Relaxed structures from a DFT study of these cases:
- C on O's site with added F near the interface of amorphous HfO2 on amorphous InGaZnO4
- C on O's site near the interface of amorphous HfO2 on amorphous InGaZnO4

They can include metastable forms and reference structures, such as a clean host or a free molecule. Learned potentials proposed many of the starting structures, and made any amorphous part.

A periodic cell (CGa20Hf40In20O159Zn20, charge +4), relaxed in r2SCAN:
260
Lattice="11 0 0 0 11 0 0 0 26.3517" pbc="T T T"
O 7.868 1.015 0.053
O 6.044 8.388 0.082
In 1.716 9.321 0.253
O 5.22 0.083 0.43
O 4.386 5.658 0.435
Ga 0.852 4.375 0.717
O 3.426 8.255 0.678
O 10.312 5.561 0.79
In 9.49 2.152 0.879
Zn 5.267 2.007 0.991
O 0.205 7.93 1.188
Zn 6.98 7.463 1.52
O 7.618 9.753 1.532
O 7.148 5.396 1.722
In 4.914 9.571 1.782
In 1.908 1.071 1.857
In 9.698 9.528 1.886
O 0.791 10.269 1.907
O 0.848 2.902 2.005
O 1.801 5.45 1.995
Zn 7.298 0.564 2.104
In 3.639 6.588 2.129
O 3.686 2.222 2.167
Ga 8.996 5.502 2.158
O 6.633 2.377 2.386
O 8.72 7.405 2.36
O 9.29 0.858 2.634
O 9.238 3.673 2.601
Ga 0.7 6.872 2.623
O 5.338 7.733 2.716
O 3.307 10.56 2.679
Zn 2.901 3.809 2.855
Zn 6.189 4.149 2.944
O 2.087 7.844 3.323
O 5.869 10.845 3.433
O 4.514 4.9 3.499
Ga 1.891 9.707 3.561
Zn 4.337 1.052 3.651
In 0.092 3.883 3.742
O 10.447 5.958 3.654
Zn 8.229 2.444 3.856
O 10.222 9.248 3.953
O 1.322 0.609 4.066
In 10.276 0.328 4.519
O 1.964 4.045 4.574
In 5.875 7.136 4.59
In 9.087 7.557 4.572
O 7.56 5.945 4.768
Ga 6.827 10.344 4.882
O 6.83 3.242 5.025
O 10.195 2.614 5.095
O 7.252 8.614 5.061
O 8.226 0.588 5.213
O 4.006 6.728 5.289
O 2.741 9.69 5.301
O 3.863 1.933 5.372
In 3.677 4.65 5.526
In 2.23 0.649 6.015
Zn 5.601 2.075 6.073
Ga 7.252 4.684 6.072
Ga 3.172 8.118 6.099
O 0.22 10.583 6.346
O 5.971 0.037 6.397
O 9.828 7.497 6.557
Ga 10.732 3.117 6.791
Zn 0.326 8.699 6.766
Ga 7.9 0.892 7.045
O 5.637 5.091 6.951
O 1.782 7.496 7.057
O 4.712 8.489 7.131
O 1.159 1.977 7.341
O 8.537 4.742 7.368
O 0.155 4.79 7.443
O 9.405 2.059 7.618
O 3.196 4.529 7.585
O 6.693 2.168 7.707
Ga 9.777 6.087 7.69
Zn 5.683 6.981 7.739
Ga 4.896 10.212 7.664
Zn 1.758 5.83 7.968
O 8.637 10.511 8.001
O 3.209 10.954 8.007
In 10.641 0.325 8.165
Zn 2.41 2.922 8.411
O 7.404 7.128 8.607
Ga 4.875 4.501 8.676
In 8.217 3.3 8.905
O 0.755 9.452 8.852
In 7.673 9.077 9.118
O 5.962 10.389 9.16
O 4.244 2.803 9.267
Zn 5.843 1.418 9.393
O 10.328 6.697 9.431
Ga 2.402 10.06 9.429
O 4.776 6.302 9.471
O 6.519 4.315 9.716
O 2.177 6.148 9.881
O 10.58 0.898 10.058
Ga 10.925 8.381 10.142
O 1.597 3.206 10.235
O 3.763 9.083 10.196
O 7.583 1.825 10.314
O 9.517 3.857 10.464
In 6.661 6.342 10.52
Ga 3.457 7.295 10.528
O 9.299 9.241 10.538
Zn 10.918 2.53 10.938
Ga 9.905 5.571 10.912
O 6.535 8.557 11.016
In 8.888 0.412 11.088
O 5.029 0.877 11.119
Ga 1.83 4.841 11.083
Ga 5.253 10.005 11.113
O 1.872 10.838 11.078
In 3.449 2.279 11.188
O 1.232 8.164 11.385
Zn 6.686 3.202 11.48
O 8.48 6.46 11.609
C 2.231 0.662 11.966
O 3.343 4.235 11.998
O 0.324 5.22 12.038
O 4.184 7.129 12.242
O 6.188 4.997 12.292
In 8.357 8.479 12.408
O 10.113 1.385 12.601
O 7.829 10.536 12.653
Ga 4.471 5.411 12.802
O 7.068 2.244 13.114
O 5.09 10.075 13.107
O 1.992 0.378 13.182
Ga 0.945 8.296 13.175
O 10.217 8.869 13.358
Zn 5.455 8.147 13.515
In 9.003 2.779 13.562
Zn 7.591 5.746 13.553
O 1.675 6.602 13.729
O 9.358 4.789 13.797
O 7.199 7.587 13.846
Zn 9.903 10.701 13.843
O 0.976 3.212 13.985
Hf 6.633 0.485 14.108
Hf 0.431 5.089 14.203
Zn 3.64 9.905 14.473
O 4.212 5.42 14.626
O 1.908 8.838 14.71
Hf 1.716 1.616 14.958
O 8.406 0.398 15.097
O 5.535 1.993 15.237
O 6.995 4.772 15.244
O 0.184 0.029 15.314
Hf 2.897 6.988 15.347
O 4.557 8.195 15.329
O 9.142 2.871 15.63
Hf 5.217 3.951 15.612
O 10.344 6.058 15.725
O 5.709 10.574 15.73
O 2.879 0.067 15.832
O 3.174 2.748 15.906
O 1.776 5.325 16.008
Hf 8.862 4.743 16.134
Hf 9.748 1.153 16.515
O 0.633 2.063 16.538
Hf 0.988 9.638 16.711
Hf 4.502 0.998 16.787
O 7.445 7.669 16.97
Hf 5.884 8.967 16.989
O 2.2 7.811 17.106
O 10.617 8.159 17.202
O 10.759 4.29 17.481
O 5.234 4.353 17.489
Hf 0.524 6.323 17.471
Hf 1.792 3.387 17.604
O 10.042 10.527 17.721
O 8.047 4.793 17.878
O 4.958 7.499 18.039
O 5.895 1.525 18.112
Hf 8.862 8.637 18.233
O 4.61 10.163 18.209
O 9.257 1.923 18.319
O 3.361 2.143 18.326
O 7.275 9.946 18.328
O 1.86 10.351 18.291
Hf 6.597 6.137 18.367
O 2 5.178 18.655
O 0.927 2.364 19.124
Hf 3.346 8.554 19.051
Hf 5.148 3.196 19.295
Hf 9.946 3.686 19.292
O 10.496 6.075 19.289
O 7.999 7.173 19.407
Hf 9.763 0.405 19.684
O 1.527 7.803 19.704
Hf 6.25 0.277 19.787
Hf 2.457 0.867 19.784
O 5.686 5.268 19.859
O 9.898 9.145 19.923
O 6.757 2.476 20.286
O 4.503 1.263 20.41
O 8.558 4.635 20.396
Hf 1.314 5.818 20.462
O 2.944 9.957 20.563
O 8.087 0.057 20.714
O 0.518 0.189 20.671
O 4.142 7.633 20.662
O 9.665 2.165 20.808
O 4.018 3.798 20.842
O 0.253 4.179 20.915
Hf 9.206 6.472 20.982
Hf 0.667 9.128 21.112
O 5.959 9.901 21.411
O 2.247 1.965 21.51
Hf 4.602 5.712 21.662
Hf 7.569 3.551 21.817
O 0.069 7.053 21.763
Hf 0.354 2.296 21.927
O 8.002 7.771 21.932
O 2.49 5.951 22.045
O 6.477 5.2 22.302
Hf 4.134 9.207 22.258
Hf 4.109 2.327 22.38
Hf 7.891 9.73 22.372
O 2.038 8.703 22.589
O 10.073 9.568 22.552
O 4.006 0.203 22.843
O 8.885 5.439 22.814
O 6.151 2.443 22.919
O 5.05 7.372 23.083
O 4.123 4.296 23.238
O 8.725 2.836 23.335
O 0.557 0.831 23.474
Hf 1.504 6.988 23.515
O 0.413 3.41 23.588
Hf 7.222 6.696 23.58
O 8.494 0.068 23.985
O 7.204 8.761 24.077
O 3.277 2.117 24.345
Hf 9.68 4.388 24.426
Hf 10.371 10.425 24.398
O 6.11 0.293 24.535
O 3.93 9.239 24.501
Hf 7.279 1.986 24.607
O 0.054 6.022 24.576
O 2.915 6.34 24.742
Hf 4.119 0.215 24.871
O 5.878 5.836 24.9
O 0.604 8.614 24.91
Hf 1.191 2.041 25.028
Hf 3.973 4.315 25.2
O 8.495 6.357 25.203
Hf 4.56 7.407 25.305
O 5.57 3.06 25.737
O 8.22 3.594 25.683
Hf 7.257 10.017 25.77
Hf 10.149 7.269 25.881
O 9.283 9.227 25.913
O 10.79 0.761 25.954
O 10.738 3.29 25.962
O 2.229 3.701 26.022
O 2.373 0.372 26.108
Zn 6.771 4.776 26.282

A periodic cell (CGa20Hf40In20O159Zn20, charge +4), relaxed in r2SCAN:
260
Lattice="11 0 0 0 11 0 0 0 26.3517" pbc="T T T"
O 7.921 1.007 0.05
O 6.091 8.373 0.083
In 1.76 9.299 0.225
O 5.222 0.077 0.447
O 4.448 5.652 0.43
Ga 0.887 4.347 0.685
O 3.466 8.233 0.662
O 10.345 5.548 0.783
In 9.554 2.154 0.883
Zn 5.254 2.01 1.011
O 0.245 7.91 1.161
O 7.642 9.753 1.532
Zn 7.004 7.513 1.589
O 7.173 5.428 1.761
In 4.865 9.576 1.8
O 0.797 10.253 1.85
In 1.904 1.033 1.88
In 9.723 9.549 1.867
O 0.793 2.849 1.953
O 1.837 5.383 1.966
Zn 7.3 0.585 2.059
Ga 9.026 5.501 2.147
In 3.678 6.557 2.147
O 3.671 2.167 2.181
O 6.65 2.41 2.368
O 8.776 7.428 2.365
O 9.309 0.812 2.602
O 9.239 3.656 2.595
Ga 0.717 6.798 2.563
O 5.349 7.757 2.76
O 3.245 10.47 2.796
Zn 2.92 3.775 2.862
Zn 6.181 4.185 2.965
O 2.097 7.776 3.252
O 5.845 10.885 3.392
O 4.476 4.867 3.491
O 10.454 5.923 3.626
Ga 1.701 9.617 3.556
Zn 4.25 0.991 3.699
In 0.095 3.842 3.725
Zn 8.181 2.484 3.845
O 10.397 9.259 3.922
O 1.278 0.643 4.061
In 10.241 0.375 4.52
In 9.139 7.596 4.537
O 1.954 4.006 4.566
In 5.847 7.34 4.705
Ga 6.853 10.455 4.826
O 7.507 6.085 4.885
O 6.793 3.329 5.007
O 7.358 8.748 4.953
O 10.176 2.661 5.133
O 8.202 0.732 5.173
O 3.939 6.711 5.244
O 3.785 1.867 5.395
O 2.274 9.512 5.383
In 3.62 4.662 5.554
In 2.097 0.63 6.043
Zn 5.523 2.171 6.037
Ga 7.209 4.744 6.098
Ga 3.091 8.056 6.117
O 5.987 0.138 6.339
O 0.04 10.708 6.391
O 9.947 7.532 6.481
Zn 0.43 8.804 6.73
Ga 10.694 3.124 6.838
O 4.832 8.55 6.766
Ga 7.82 1.014 7.016
O 5.559 5.064 6.95
O 1.851 7.533 7.327
O 1.064 1.968 7.457
O 0.123 4.801 7.481
O 8.429 4.862 7.477
Ga 4.864 10.233 7.503
O 3.098 4.499 7.627
Ga 9.79 6.127 7.599
Zn 5.619 7.015 7.625
O 9.299 2.166 7.67
O 6.606 2.293 7.683
O 3.139 10.785 7.79
O 8.484 10.602 7.981
Zn 1.724 5.821 8.157
In 10.469 0.387 8.264
Zn 2.283 2.936 8.54
O 7.247 7.295 8.598
Ga 4.803 4.5 8.67
O 0.635 9.59 8.8
In 8.065 3.361 8.975
O 5.735 10.458 9.108
O 4.207 2.771 9.222
O 4.635 6.36 9.211
In 7.551 9.225 9.171
Zn 5.684 1.411 9.347
O 10.273 6.75 9.36
Ga 2.348 10.111 9.383
O 6.35 4.435 9.926
Ga 10.829 8.468 10.045
O 2.098 6.032 10.138
O 3.643 8.979 10.114
O 10.084 0.996 10.165
O 7.311 1.868 10.301
O 2.197 0.596 10.419
O 1.518 3.15 10.435
In 6.457 6.551 10.465
Ga 3.47 7.176 10.462
O 9.208 9.186 10.551
O 9.192 3.897 10.688
Ga 9.708 5.664 10.768
O 6.504 8.778 11.042
Zn 0.619 1.484 11.07
In 3.448 2.154 11.103
Ga 5 9.973 11.118
In 8.491 0.514 11.307
O 1.133 8.643 11.291
O 5.021 0.862 11.364
Ga 1.687 4.743 11.4
O 8.232 6.4 11.554
Zn 6.737 3.226 11.651
O 4.684 6.684 11.895
O 0.038 5.341 11.978
O 3.267 4.002 12.153
In 8.557 8.312 12.467
In 9.7 3.241 12.67
O 10.77 1.424 12.908
O 7.851 2.003 12.921
Ga 4.432 5.158 12.932
O 4.492 9.56 12.861
O 8.424 10.323 12.949
O 2.156 10.679 12.867
Ga 1.127 8.179 13.019
O 6.109 4.339 13.146
O 2.048 6.553 13.362
O 10.394 7.613 13.44
Zn 5.518 8.085 13.38
C 2.107 0.613 13.493
O 0.703 3.792 13.764
Zn 7.517 5.745 13.811
O 7.218 7.582 13.833
O 9.175 4.732 13.982
Zn 9.845 10.933 13.999
Hf 0.112 5.756 14.172
Hf 6.838 1.25 14.597
Zn 3.984 9.978 14.634
O 1.785 8.736 14.697
Hf 0.903 2.17 14.818
O 4.263 5.445 14.755
O 5.002 2.131 15.212
Hf 2.977 7.07 15.261
O 4.693 8.221 15.341
O 0.133 0.182 15.442
O 8.279 0.165 15.417
O 10.121 2.58 15.647
O 7.446 2.819 15.606
Hf 5.621 4.081 15.563
O 5.708 10.734 15.631
O 1.521 5.749 15.749
O 7.136 5.373 15.852
O 2.864 10.901 15.89
O 10.078 5.956 15.965
O 2.159 2.77 16.137
Hf 8.951 4.304 16.175
Hf 9.48 0.971 16.7
Hf 1.2 9.686 16.675
Hf 4.393 0.934 16.858
O 7.593 7.814 16.903
Hf 6.019 9.024 16.902
O 2.372 7.873 17.106
O 10.737 8.205 17.147
O 5.228 4.274 17.431
Hf 0.536 6.359 17.443
O 10.899 4.124 17.566
O 10.247 10.534 17.819
O 5.938 1.498 18.05
Hf 1.762 3.317 17.985
O 8.269 4.542 18.013
O 5.168 7.526 17.985
Hf 6.758 6.072 18.1
O 4.703 10.152 18.143
Hf 8.968 8.641 18.198
O 7.436 10.043 18.271
O 2.038 10.263 18.345
O 9.107 1.874 18.403
O 3.426 2.111 18.368
O 2.114 5.265 18.555
O 0.826 1.816 18.896
Hf 3.477 8.498 18.978
Hf 5.284 3.205 19.234
Hf 9.811 3.663 19.287
O 10.554 6.073 19.281
O 8.104 7.11 19.262
Hf 9.975 0.389 19.739
O 5.865 5.247 19.704
O 1.63 7.783 19.692
Hf 6.414 0.317 19.769
Hf 2.593 0.7 19.827
O 9.985 9.075 19.951
O 6.894 2.468 20.252
O 4.636 1.238 20.405
Hf 1.381 5.815 20.401
O 8.672 4.667 20.531
O 0.532 3.987 20.555
O 4.256 7.557 20.612
O 3.133 9.87 20.558
O 8.237 0.049 20.715
O 0.675 0.08 20.786
O 9.772 2.161 20.841
O 4.139 3.806 20.771
Hf 9.238 6.549 20.947
Hf 0.743 9.037 21.134
O 2.336 1.983 21.407
O 6.061 9.924 21.388
Hf 4.696 5.704 21.558
O 0.14 6.98 21.747
Hf 7.591 3.543 21.845
Hf 0.464 2.305 21.927
O 7.98 7.788 21.869
O 2.554 5.898 21.995
Hf 4.252 9.176 22.244
Hf 4.18 2.315 22.342
O 6.531 5.201 22.267
Hf 7.963 9.744 22.36
O 2.14 8.635 22.579
O 10.132 9.509 22.571
O 4.059 0.181 22.823
O 8.942 5.526 22.844
O 6.198 2.413 22.908
O 5.123 7.359 23.061
O 4.189 4.272 23.191
O 8.737 2.882 23.372
O 0.621 0.841 23.461
O 0.461 3.457 23.522
Hf 1.587 6.921 23.49
Hf 7.27 6.704 23.567
O 8.551 0.079 23.966
O 7.276 8.757 24.072
O 3.314 2.105 24.297
Hf 9.69 4.432 24.447
Hf 10.418 10.428 24.391
O 4.007 9.226 24.495
O 6.154 0.292 24.557
Hf 7.307 2.001 24.648
O 0.122 6.017 24.589
O 2.994 6.297 24.719
Hf 4.158 0.206 24.856
O 5.933 5.814 24.881
O 0.654 8.614 24.885
Hf 1.243 2.037 25.017
Hf 4.023 4.309 25.156
O 8.54 6.352 25.219
Hf 4.623 7.394 25.31
O 5.6 3.038 25.734
O 8.245 3.611 25.724
Hf 7.294 10 25.771
O 10.838 0.768 25.938
O 10.775 3.291 25.905
Hf 10.199 7.281 25.864
O 9.332 9.24 25.908
O 2.28 3.686 25.996
O 2.414 0.368 26.094
Zn 6.791 4.799 26.32

A periodic cell (CGa20Hf40In20O159Zn20, charge +4), relaxed in r2SCAN:
260
Lattice="11 0 0 0 11 0 0 0 26.3517" pbc="T T T"
O 7.88 1.038 0.079
O 6.06 8.397 0.107
In 1.75 9.318 0.276
O 5.249 0.084 0.424
O 4.419 5.652 0.434
Ga 0.875 4.38 0.719
O 3.456 8.252 0.671
O 10.329 5.558 0.785
In 9.512 2.161 0.888
Zn 5.28 2.01 0.984
O 0.24 7.915 1.198
Zn 6.989 7.456 1.527
O 7.637 9.767 1.553
O 7.164 5.401 1.719
In 1.91 1.072 1.849
In 4.932 9.576 1.782
In 9.714 9.511 1.889
O 0.798 10.265 1.912
O 0.858 2.907 2.005
O 1.823 5.454 1.996
Zn 7.312 0.578 2.118
In 3.659 6.589 2.115
O 3.692 2.222 2.156
Ga 9.013 5.506 2.152
O 6.627 2.383 2.394
O 8.733 7.406 2.36
O 9.247 3.68 2.595
Ga 0.726 6.87 2.643
O 9.295 0.879 2.651
O 5.347 7.736 2.72
O 3.31 10.561 2.666
Zn 2.913 3.81 2.847
Zn 6.197 4.157 2.939
O 2.108 7.85 3.335
O 5.868 10.846 3.435
O 4.524 4.91 3.497
Zn 4.336 1.055 3.642
Ga 1.895 9.716 3.559
In 0.096 3.88 3.741
O 10.459 5.958 3.656
Zn 8.239 2.452 3.857
O 10.228 9.243 3.959
O 1.315 0.62 4.06
In 10.267 0.327 4.517
O 1.968 4.046 4.562
In 5.871 7.131 4.588
In 9.083 7.556 4.568
O 7.558 5.94 4.757
Ga 6.817 10.338 4.886
O 6.83 3.234 5.022
O 10.17 2.624 5.088
O 7.246 8.609 5.068
O 8.217 0.575 5.222
O 4.004 6.736 5.296
O 2.74 9.712 5.296
O 3.85 1.938 5.36
In 3.674 4.658 5.513
In 2.212 0.667 6.008
Zn 5.587 2.077 6.056
Ga 7.239 4.682 6.06
Ga 3.155 8.13 6.08
O 0.202 10.594 6.344
O 5.954 0.035 6.4
O 9.803 7.503 6.558
Ga 10.692 3.128 6.786
Zn 0.296 8.71 6.759
O 5.617 5.087 6.929
Ga 7.867 0.889 7.044
O 1.761 7.517 7.037
O 4.684 8.502 7.129
O 1.123 1.99 7.325
O 8.508 4.748 7.366
O 0.125 4.802 7.428
O 9.369 2.067 7.611
O 3.165 4.553 7.56
O 6.66 2.172 7.7
Ga 9.745 6.092 7.689
Zn 5.651 6.983 7.71
Ga 4.859 10.224 7.66
Zn 1.726 5.847 7.934
O 8.601 10.52 8.019
O 3.169 10.961 8
In 10.608 0.339 8.156
Zn 2.355 2.962 8.385
Ga 4.84 4.506 8.648
O 7.359 7.137 8.603
O 0.696 9.45 8.842
In 8.177 3.304 8.897
In 7.624 9.081 9.122
O 4.191 2.821 9.23
O 5.923 10.397 9.166
Zn 5.799 1.446 9.379
O 4.735 6.304 9.431
O 10.255 6.703 9.432
Ga 2.346 10.058 9.407
O 6.475 4.319 9.7
O 2.115 6.168 9.854
O 10.549 0.907 10.051
Ga 10.851 8.387 10.13
O 1.53 3.24 10.202
O 3.711 9.084 10.165
O 7.538 1.835 10.308
O 9.46 3.873 10.452
In 6.612 6.341 10.503
Ga 3.425 7.29 10.467
O 9.229 9.245 10.548
Zn 10.862 2.548 10.937
Ga 9.828 5.584 10.919
O 6.443 8.541 11.036
In 8.845 0.416 11.068
O 4.958 0.916 11.081
In 3.378 2.308 11.139
Ga 1.758 4.87 11.065
Ga 5.194 10.045 11.075
O 1.841 10.816 11.078
O 1.134 8.167 11.382
Zn 6.658 3.218 11.479
O 8.414 6.485 11.627
C 2.18 0.683 11.928
O 3.261 4.242 11.988
O 0.252 5.221 12.027
O 4.077 7.105 12.199
O 6.114 5.019 12.262
In 8.286 8.498 12.438
O 10.061 1.39 12.57
O 7.714 10.547 12.591
Ga 4.4 5.402 12.801
O 4.996 10.108 13.05
O 7.018 2.283 13.121
O 1.981 0.42 13.16
Ga 0.847 8.295 13.164
Zn 5.382 8.169 13.294
O 10.135 8.903 13.375
In 8.968 2.736 13.623
Zn 7.487 5.752 13.556
O 1.552 6.602 13.718
O 9.264 4.778 13.783
Zn 9.969 10.75 13.834
O 7.086 7.614 13.876
O 0.847 3.192 13.955
Hf 6.64 0.501 14.085
Hf 0.323 5.071 14.194
Zn 3.452 9.969 14.264
O 4.14 5.42 14.616
O 1.83 8.857 14.673
O 8.469 0.493 15.015
Hf 1.744 1.675 14.955
O 4.435 8.171 15.11
O 6.898 4.761 15.214
O 0.223 0.066 15.315
O 5.519 1.941 15.301
Hf 2.787 6.955 15.295
Hf 5.099 3.899 15.629
O 2.984 0.159 15.717
O 9.136 2.901 15.686
O 10.249 6.067 15.721
O 5.882 10.507 15.698
O 3.104 2.923 15.821
O 1.685 5.32 15.976
Hf 8.751 4.767 16.108
Hf 9.8 1.183 16.539
O 0.668 2.092 16.552
Hf 5.667 8.722 16.625
Hf 0.954 9.647 16.737
Hf 4.634 0.81 16.848
O 2.136 7.803 17.058
O 7.399 7.896 17.059
O 10.571 8.171 17.246
O 5.137 4.279 17.499
O 10.751 4.306 17.494
Hf 0.461 6.322 17.458
Hf 1.845 3.439 17.569
O 10.218 10.56 17.727
O 7.917 4.926 17.82
O 4.849 7.334 17.87
O 4.681 9.956 17.946
O 5.927 1.447 18.207
O 3.395 2.082 18.243
O 1.989 10.345 18.235
O 9.324 1.944 18.348
Hf 8.867 8.752 18.3
Hf 6.57 6.229 18.45
O 2.007 5.233 18.623
O 7.8 10.406 18.745
Hf 3.357 8.542 19.004
O 1.02 2.448 19.132
Hf 5.15 3.174 19.283
Hf 10.084 3.679 19.336
O 10.534 6.083 19.317
O 8.005 7.245 19.439
Hf 9.65 0.397 19.717
O 1.552 7.851 19.718
Hf 2.474 0.891 19.759
O 5.709 5.245 19.873
Hf 6.43 0.423 20.012
O 9.905 9.135 20.009
O 6.811 2.522 20.301
O 4.534 1.306 20.422
O 8.613 4.637 20.355
Hf 1.363 5.852 20.455
O 3.069 9.983 20.501
O 0.527 0.18 20.597
O 4.218 7.632 20.595
O 9.739 2.192 20.813
O 4.008 3.807 20.823
O 0.342 4.197 20.96
Hf 9.245 6.479 20.978
O 8.169 0.266 21.11
Hf 0.674 9.16 21.131
O 6.044 9.905 21.44
O 2.275 1.93 21.525
Hf 4.633 5.713 21.659
Hf 7.649 3.586 21.835
O 0.107 7.055 21.775
Hf 0.398 2.292 21.955
O 2.543 5.996 22.038
O 8.065 7.764 21.978
Hf 4.188 9.222 22.219
O 6.514 5.205 22.3
Hf 4.135 2.342 22.374
Hf 7.957 9.722 22.464
O 2.09 8.731 22.567
O 10.131 9.553 22.621
O 4.058 0.209 22.832
O 8.919 5.394 22.79
O 6.196 2.46 22.908
O 5.083 7.378 23.057
O 4.153 4.305 23.23
O 8.778 2.822 23.355
O 0.589 0.828 23.496
Hf 1.545 7.017 23.509
O 0.464 3.412 23.608
Hf 7.26 6.686 23.582
O 8.542 0.037 24.087
O 7.22 8.739 24.133
O 3.305 2.12 24.344
Hf 9.719 4.393 24.438
O 6.149 0.296 24.532
O 3.973 9.243 24.485
Hf 10.429 10.423 24.453
Hf 7.309 1.994 24.609
O 0.102 6.028 24.571
O 2.955 6.351 24.737
Hf 4.154 0.214 24.859
O 5.907 5.845 24.899
O 0.653 8.618 24.927
Hf 1.231 2.049 25.042
Hf 3.997 4.328 25.197
O 8.549 6.342 25.181
Hf 4.6 7.424 25.29
O 5.593 3.066 25.732
O 8.243 3.606 25.683
Hf 7.287 10.031 25.797
Hf 10.191 7.263 25.884
O 10.837 0.773 25.996
O 10.765 3.293 25.966
O 2.26 3.708 26.031
O 9.325 9.214 25.958
O 2.409 0.363 26.106
Zn 6.783 4.77 26.284
